First-principles data

- ordered TaAs0.5P0.5 [P-6m2, #187]: GGA-PBE (remark: doubtful) mean Fermi velocity 3.172 10⁵ m/s
- TiCrSb2 [P-3m1]: GGA-PBEsol mean Fermi velocity 2.319 10⁵ m/s, shear modulus (Hill average) 52.06 GPa, Young's modulus (Hill average) 132.8 GPa, elastic constant C11 141.8 GPa, elastic constant C12 75.04 GPa, elastic constant C13 78.96 GPa
- body-centered cubic Au: GGA-PBE mean Fermi velocity 16.90 10⁵ m/s
- copper tin oxide CuSnO2 [P4mm, #99]: rev-vdW-DF2 mean Fermi velocity 3.666 10⁵ m/s
- Ag3Ge [P-6m2]: DFT-LDA (remark: doubtful) mean Fermi velocity 10.85 10⁵ m/s
- L12 In3Y: r2SCAN meta-GGA (remark: doubtful) mean Fermi velocity 6.911 10⁵ m/s
- PtCoOSe [R3m]: GGA-PBE mean Fermi velocity 3.144 10⁵ m/s
- L12 AuCu3 [Pm-3m]: GGA-PBE (remark: doubtful) mean Fermi velocity 8.358 10⁵ m/s